The reaction Ga* + 3 F* + 3 HCOOH(g) → Ga vacancy + Ga(HCOO)3(g) + 3 HF(g) at a top Ga atom (originally bonded to 6 F) on sixfold-coordinated site on GaF3(01-12) (surface area of 2.01 nm² per cell) was studied in RPBE//r²SCAN+rVV10 (remark: r2SCAN+rVV10 missed its lab check on which materials etch), where its overall reaction energy, normalized per atom removed equals 1.96 eV. Within ωB97M-V//r²SCAN+rVV10, the reaction Al* + 3 F* + 3 SiCl4(g) → Al vacancy + AlCl3(g) + 3 SiFCl3(g) at a top Al atom (originally bonded to 6 F) on six-coordinate site of α-AlF3(01-12) (surface area of 1.92 nm² per cell) (remark: r2SCAN+rVV10 missed its lab check on which materials etch) is found to have an overall reaction energy, normalized per atom removed of 4.61 eV.